Computed values

compound & space group & case & method & calculated bandgap [eV] \\
\hline
WSi$_3$C$_4$ & No. 38 & biaxial ε$_∥$ = -1.5%, (001) plane & HSE12s & 0.00 \\